DFT results

[r²SCAN+rVV10] 2×2 Ga adatom structure of clean GaN(000-1), reaction C3H8(g) → CH(CH3)2* + H* (dissociative adsorption; CH(CH3)2 goes to the Ga adatom and H to the N rest atom) at an adatom and the nearest rest atom (bare Ga and bare N), periodic surface cell, 1.05 nm² (remark: this method missed its lab check on barriers): activation barrier (from the adsorbed state) = 1.11 eV, transition-state energy (relative to the separated reactants) = 0.62 eV, reverse barrier = 3.21 eV, overall barrier (largest rise from any state to a later one) = 1.11 eV
[r²SCAN+rVV10] O-deficient monoclinic HfO₂ (P21/c) with 3.12% of O sites vacant and uncompensated, Hf₃₂O₆₂ supercell in its lowest-energy orientation, clamped to the 0% biaxially strained (001) plane of the polar phase (remark: not checked against measurements): energy relative to the polar Pca21 film = -30.2 meV per formula unit
[scalar-relativistic Hartree-Fock] an isolated pair of neutral C and Cl atoms, lowest electronic state found, relative to the separate atoms (remark: not checked against measurements): interaction energy (0.1 Å apart) = 7743.8 eV, interaction energy (0.125 Å apart) = 5451.5 eV, interaction energy (0.15 Å apart) = 4044.2 eV, interaction energy (0.2 Å apart) = 2455.4 eV, interaction energy (0.25 Å apart) = 1591.6 eV, interaction energy (0.3 Å apart) = 1067.7 eV
[PBEsol ΔSCF on r²SCAN+rVV10 geometries] hydroxylated α-Al₂O₃(0001) slab carrying 15.3 bridging OH groups per square nanometer of surface, C atom (in C4H10Al; bonded to 2 H, C and Al; one of 2 alike) of the adsorbed product of the step O-H* + AlEt3 → O-AlEt2* + C2H6, adsorbed at a surface density of 0.73 × 10¹⁴ per cm² (remark: its lab check passed, but had no case like this; the product may have lower forms): core-level C 1s binding energy (from the vacuum level of the adsorbate-free surface, calibrated to one measured line) = 287.74 eV
[ωB97M-V//ωB97X-D3(BJ)] HCN⁺ + H + 2e⁻ channel in electron ionization of gaseous H₂CN, parent molecule: methaniminyl radical (remark: not checked against measurements): thermochemical threshold energy at 0 K = 14.52 eV
[RPBE] Al₃Lu (space group Pm-3m, cubic), hop of a host Al atom into an adjacent Al vacancy, d = 2.94 Å, Δ(x, y, z) = (0.5, 0, 0.5) in fractional coordinates (remark: not checked against measurements): energy barrier = 0.76 eV
[HSE06 ΔSCF] monoclinic ZrO2(001) on amorphous SiO2, O atom (bonded to 1 Si at 1.62 Å and 2 Zr at 2.20 to 2.28 Å; at the interface) in a stack (remark: atoms' shifts narrowly missed their lab check; one small model of the interface): core-level O 1s binding-energy shift (relative to the mean line inside the monoclinic ZrO2) = 0.80 eV
[LAK on r²SCAN geometries] amorphous multicomponent oxide with In, Ga and Zn cations in a mole ratio of 1:4:1, O atom (neighbours In at 2.01 Å (which has 5 O), In at 2.05 Å (5 O), In at 2.25 Å (5 O); 2.59 Å from the defect) at an O vacancy (charge +1; the missing O was bonded to 3 In and 1 Ga; nearest metals Ga at 1.9 Å, In at 2.3 Å, In at 2.6 Å, In at 2.6 Å and Ga at 3.2 Å) (remark: not checked against measurements; a learned potential made the glass; this form is never the stable one in HSE06): isotropic ¹⁷O hyperfine coupling = -42.9 MHz, principal ¹⁷O hyperfine value (smallest in size) = -31.6 MHz, principal ¹⁷O hyperfine value (middle in size) = -32.0 MHz, principal ¹⁷O hyperfine value (largest in size) = -65.2 MHz
[PBEsol on r²SCAN geometries] ZnO (space group P6₃mc, hexagonal), intrinsic I_2 fault on the (0001) plane, at a hole carrier density n_h of 10×10^20 cm^-3 (remark: not checked against measurements): fault energy = 52.6 mJ/m²
[PBEsol on HSE06 geometries] β-Si₃N₄, aluminum-carbon pair (Al_Si–C_Si), charge 0, spin 1/2, about C1 symmetry, nucleus: Si with 4 N at 1.72 to 1.74 Å, 1.72 Å from the atom with the most spin, the lower in isotropic coupling's size of 2 such (remark: the isotropic part lacks core polarization): isotropic ²⁹Si hyperfine coupling a = 22.6 MHz, axial ²⁹Si hyperfine coupling b (A∥ = a + 2b) = -0.86 MHz
[PBEsol] tetragonal Pt₂Si: lattice constant a = 3.9302 Å, lattice constant c = 5.9413 Å [observed: a = 3.933, c = 5.91 Å (tetragonal)]
[PBEsol] a single Mo adatom on Ru(0001) with Co in a quarter of its top layer (remark: the added element's arrangement is assumed): distance to the nearest Ru atom (at the easiest hop's saddle) = 2.24 Å, height above the clean surface's outermost atom (at the easiest hop's saddle) = 1.68 Å, Bader charge (at the easiest hop's saddle) = 0.43 e, magnitude of its Hirshfeld spin moment (at the easiest hop's saddle) = 0.02 μB